Computed values

formula & symmetry & case & functional & remark & result \\
\hline
HgSiBi2 & P3m1 & at 1.5 GPa & r²SCAN & - & density of states within about 0.2 eV of the Fermi energy 0.471 states/eV per atom; average Fermi velocity 4.833 10⁵ m/s \\
VN & P$\bar{6}$m2 & in the NbN lattice & r²SCAN & doubtful & density of states within about 0.2 eV of the Fermi energy 0.155 states/eV per atom \\
Ag6InSn & P4/mmm & +2% biaxial strain in the (100) plane & r2SCAN+D3(BJ) & doubtful & density of states within about 0.2 eV of the Fermi energy 0.250 states/eV per atom \\
PdPtSi$_2$ & Pmn2$_1$ & - & LAK & - & density of states within about 0.2 eV of the Fermi energy 0.211 states/eV per atom \\
BiCd$_2$AsSe$_6$ & P31m & in the Cd$_2$BiAsTe$_6$ lattice & revPBE & - & density of states within about 0.2 eV of the Fermi energy 1.027 states/eV per atom \\
VCrTe$_4$ & P2/m & +3.6% [010]/[001] shear strain & rev-vdW-DF2 & - & density of states within about 0.2 eV of the Fermi energy 0.732 states/eV per atom; spin polarization around the Fermi energy 67.54 %; highest spin magnetic moment among all atomic sites 2.678 μ_B; total energy per atom referenced to zero strain 2.582 meV/atom; shear stress 0.872 GPa \\
CaF2-type NiSi$_2$ & - & - & GGA-PBEsol & - & density of states within about 0.2 eV of the Fermi energy 0.298 states/eV per atom; average Fermi velocity 6.649 10⁵ m/s; isotropic shear modulus μ (Hill approximation) 52.17 GPa; E$_{Hill}$ 141.0 GPa; C$_{11}$ 198.1 GPa; C$_{12}$ 138.2 GPa \\
ZrHfCN & R3m & -1.2% (10$\bar{1}$0) biaxial strain & GGA-PBEsol & - & density of states within about 0.2 eV of the Fermi energy 0.237 states/eV per atom; average Fermi velocity 8.609 10⁵ m/s; total energy per atom referenced to zero strain 6.323 meV/atom; average in-plane stress (tensile positive) -7.028 GPa \\
W$_2$TaAg & Cmm2 & - & GGA-PBEsol & - & density of states within about 0.2 eV of the Fermi energy 0.587 states/eV per atom; average Fermi velocity 4.907 10⁵ m/s; ħω_p (directional average) 5.503 eV; orientation-averaged ρλ product 9.573 10⁻¹⁶ Ω m² \\
cubic V$_3$Si & - & +2% (001) biaxial strain & PW91 & - & density of states within about 0.2 eV of the Fermi energy 1.408 states/eV per atom \\
NbN & Fm$\bar{3}$m & - & LDA (VWN) & - & density of states within about 0.2 eV of the Fermi energy 0.481 states/eV per atom \\
dhcp Mg & P63/mmc & started as P63/mmc & DFT-LDA & doubtful & density of states within about 0.2 eV of the Fermi energy 0.470 states/eV per atom; average Fermi velocity 8.980 10⁵ m/s \\
LaNiLi & P-62m & -2.4% uniaxial strain along [0001] & GGA-PBE & - & density of states within about 0.2 eV of the Fermi energy 0.633 states/eV per atom; total energy per atom referenced to zero strain 1.937 meV/atom; stress along the uniaxial loading direction (positive for tension) -1.150 GPa \\
Nb$_3$Ti$_2$N$_5$ & C2/m & +1% uniaxial strain parallel to [100] & r²SCAN & - & density of states within about 0.2 eV of the Fermi energy 0.404 states/eV per atom; total energy per atom referenced to zero strain 0.518 meV/atom; stress along the uniaxial loading direction (positive for tension) 2.206 GPa \\
rutile WO$_2$ & - & - & TPSS & - & density of states within about 0.2 eV of the Fermi energy 0.257 states/eV per atom \\
ZrHf$_4$N$_5$ & R$\bar{3}$m & -0.5% (0001) biaxial strain & GGA-PBEsol & - & density of states within about 0.2 eV of the Fermi energy 0.314 states/eV per atom; total energy per atom referenced to zero strain 0.882 meV/atom; average in-plane stress (tensile positive) -2.419 GPa \\
MnZnTe$_2$ & P$\bar{3}$m1 & - & DFT-LDA & not the ground state & density of states within about 0.2 eV of the Fermi energy 0.467 states/eV per atom; average Fermi velocity 4.278 10⁵ m/s; spin polarization around the Fermi energy 2.47 %; highest spin magnetic moment among all atomic sites 4.420 μ_B \\
BiSbO$_2$Te$_2$ & Cmmm & at 6 GPa & optB88-vdW & - & density of states within about 0.2 eV of the Fermi energy 0.334 states/eV per atom \\
Cd$_3$CTe & Pmmm & at 2 GPa & PBEsol+SOC & - & density of states within about 0.2 eV of the Fermi energy 0.235 states/eV per atom \\
BiFeSrBaO$_6$ & F$\bar{4}$3m & at 4 GPa & r²SCAN & not the ground state; doubtful & density of states within about 0.2 eV of the Fermi energy 0.089 states/eV per atom; spin polarization around the Fermi energy 42.03 % \\
Pt$_3$Ir & P4/mmm & +3.6% [100]/[001] shear strain & r²SCAN & - & density of states within about 0.2 eV of the Fermi energy 1.575 states/eV per atom \\
MoNbCN & P3m1 & +0.5% uniaxial strain parallel to [0001] & GGA-PBEsol & - & density of states within about 0.2 eV of the Fermi energy 0.379 states/eV per atom; average Fermi velocity 3.399 10⁵ m/s; total energy per atom referenced to zero strain 0.378 meV/atom; stress along the uniaxial loading direction (positive for tension) 2.798 GPa \\
LiFe$_3$ & Pm$\bar{3}$m & - & GGA-PBEsol & - & density of states within about 0.2 eV of the Fermi energy 0.739 states/eV per atom; average Fermi velocity 3.269 10⁵ m/s; spin polarization around the Fermi energy 13.12 %; isotropic shear modulus μ (Hill approximation) 60.50 GPa; E$_{Hill}$ 159.7 GPa; C$_{11}$ 175.0 GPa \\
C54-TiSi$_2$ & - & +1% (001) biaxial strain & GGA-PBE & - & density of states within about 0.2 eV of the Fermi energy 0.372 states/eV per atom; total energy per atom referenced to zero strain 2.311 meV/atom; average in-plane stress (tensile positive) 3.115 GPa \\